- clean (0001) surface of titanium, O atom (in C5HF4O2; bonded to C, and to 3 Ti of the surface; one of 2 alike) of reacted hexafluoroacetylacetone (enol) (split into C5HF4O2 (on Ti), 2 × F (on Ti) and H (on Ti)), surface coverage 0.84 nm⁻²: r²SCAN ΔSCF on r²SCAN+rVV10 geometries (remark: not checked against measurements; other products may be lower) core-level O 1s binding-energy shift (relative to O bonded to C in gaseous Hhfac, after adding the adsorbate-free surface's work function) -1.65 eV, initial-state part of the O 1s shift (relative to O bonded to C in gaseous Hhfac, after adding the adsorbate-free surface's work function) 0.98 eV, final-state (screening) part of the O 1s shift (relative to O bonded to C in gaseous Hhfac, after adding the adsorbate-free surface's work function) -2.63 eV
- HfZrO$_{4}$ [P2$_{1}$, monoclinic], Rh at the Zr position, alloy with ordered site occupancies, growth conditions best suited to forming the defect, μ_Rh − μ_Rh(elemental) = -0.32 eV, μ_Zr − μ_Zr(elemental) = -8.68 eV: r²SCAN with HSE06 band edges (remark: not checked against measurements) formation energy with Fermi level at valence band top (charge -4) 16.32 eV, formation energy with Fermi level in mid gap 0.88 eV
- the reaction Ti(CH3C(CH3)O)* → Ti* + CH3C(CH3)O* on Si/Ti-terminated Ti5Si3(0001): r²SCAN+rVV10//rev-vdW-DF2 (remark: the same calculation in rev-vdW-DF2 missed its lab check; run without spin, with rev-vdW-DF2's change with spin added) activation barrier from the adsorbed reactant 0.59 eV
- the gas-phase protolysis Mo(OH)3Cl2 + H2O → Mo(OH)4Cl + HCl: ωB97X-D3(BJ) Mo-O distance (new bond in the first product) 1.85 Å, Mo-O Mayer bond order (new bond in the first product) 1.06, Hirshfeld charge on the Mo in the first product 0.92 e, H-Cl distance (new bond in the second product) 1.28 Å, H-Cl Mayer bond order (new bond in the second product) 0.99
- Pt(PF$_{3}$) adsorbed on silicon-terminated PtSi(011) (lattice axes b < a < c) with a precoverage of 10.1 Si per nm², A = 1.58 nm²: rev-vdW-DF2 shortest bond from adsorbate Pt to surface Si 2.38 Å, shortest bond from adsorbate Pt to surface Pt 2.96 Å, Pt-P bond length within the adsorbate 2.23 Å, F-P bond length within the adsorbate 1.58 Å
- cubic Y$_{2}$O$_{3}$, Hf–N defect pair (Hf$_\text{Y}$–N$_\text{O}$), charge -1, spin 1/2, on the Y site with 6 O at a mean 2.28 Å, about C1 symmetry, nucleus: N with 1 Hf at 2.03 Å and 3 Y at 2.31 to 2.34 Å, part of the defect, 5.4 Å from the atom with the most spin: r²SCAN on HSE06 geometries (remark: in a test radical the isotropic part was over 25% off the all-electron value) isotropic ¹⁴N hyperfine coupling a 0.20 MHz, axial ¹⁴N hyperfine coupling b (A∥ = a + 2b) 0.03 MHz
- reaction of SiH$_{2}$I$_{2}$ with PH$_{3}$ to form PH$_{2}$SiHI$_{2}$ and H$_{2}$ in the gas phase: ωB97X-D3(BJ) activation entropy at 298 K and 1 bar (from separated reactants, singlet path) -146.6 J/(mol K), zero-point contribution to the activation enthalpy (from separated reactants, singlet path) -2.7 kJ/mol
- MgZn$_{7}$Se$_{8}$ [F$\bar{4}$3m, cubic], Cl interstitial defect, ordered alloy: DD-RSH-CAM distance from the Cl atom to its nearest neighbour, Zn (charge +1) 2.39 Å, distance from the Cl atom to its nearest neighbour, Mg (charge -1) 2.36 Å
- ZnInGaO4 [R3m], Ba on In's site, ordered model, charge -1: r2SCAN meta-GGA displacement of Ba from the lattice site 0.35 Å
- wurtzite AlN [P6$_{3}$mc, hexagonal], Mg–Mg defect pair (Mg$_\text{Al}$–Mg$_\text{Al}$), charge -1, spin 1/2, about Cs symmetry, nucleus: N with 3 Al at 1.85 to 1.87 Å and 1 Mg at 2.06 Å, 3.12 Å from the atom with the most spin: r²SCAN on HSE06 geometries quadrupole coupling eQVzz/h of ¹⁴N 0.49 MHz, net spin on the atom (in its Voronoi cell) 0.096 electrons
- Si-I, Au–N defect pair (Au$_\text{Si}$–N$_\text{Si}$), lowest-energy configuration for each charge state: HSE06 hybrid DFT (remark: the spin is unsure) transition level above valence band (+1/0) 0.20 eV, pressure coefficient of the transition level's height above the valence band (+1/0) 3 meV/GPa, pressure coefficient of the transition level's depth below the conduction band (+1/0) -21 meV/GPa
- the second transition state in the aqueous oxidation of the Si-H bond of Si(OSiH3)2(SiH3)-H (a cluster model of silicon's native oxide) by H2O2 with F⁻, 3 further explicit waters, etchant at 1 mol/L, its parts already together, multistep oxidation; at this point: H-O forms, Si-H breaks, O-O breaks and H transfer: B3LYP-D4/C-PCM Si-H distance (bond to the leaving group) 1.590 Å, magnitude of the imaginary frequency 656 cm-1
- (110) face of bare copper, ordered monolayer of the amine C18H39N (R-NH2 → RNH2*, R = octadecyl), grafting density 3.72 molecules/nm², 1 per simulation cell: rev-vdW-DF2 number of gauche bonds in the tails 0 per cell, mean number of bonds to the surface 1 per molecule, bond length from the molecule's N to the surface's Cu 2.11 Å
- the gas-phase protolysis B(CH3)(OH)2 + H2O → B(OH)3 + CH4: transition-state theory with Eckart tunneling on CCSD(T)//ωB97X-D3(BJ) (remark: the same calculation in ωB97M-V missed its lab check on rates) log10 of the rate constant in cm³ molecule⁻¹ s⁻¹ (100 °C, high-pressure limit) -35.3, log10 of the rate constant in cm³ molecule⁻¹ s⁻¹ (200 °C, high-pressure limit) -30.8, log10 of the rate constant in cm³ molecule⁻¹ s⁻¹ (300 °C, high-pressure limit) -27.7, log10 of the rate constant in cm³ molecule⁻¹ s⁻¹ (400 °C, high-pressure limit) -25.5
- Si_Ga substitutional defect near the Al$_{2}$SiO$_{5}$/GaN(0001) interface, Ga-face GaN(0001)/Al$_{2}$SiO$_{5}$, interface no. 1, 3.5 Å on the GaN side: HSE06 hybrid DFT (remark: one site in one model; shallow levels aren't counted) stable charge across the gap of GaN 1 e
- Cl_O in amorphous In-Zn oxide (In:Zn = 5:1), averaged over sites: DD-PBE0 (remark: a learned potential made the glass; not checked against measurements; the sites that gave a value needn't be typical; some of the neutral vacancies are shallow in r2SCAN, and may ionise in a larger cell) Fermi level, counted upwards from the conduction band minimum, at which the ion takes two electrons and parts into a neutral O vacancy and a distant ion (charge +1) 0.92 eV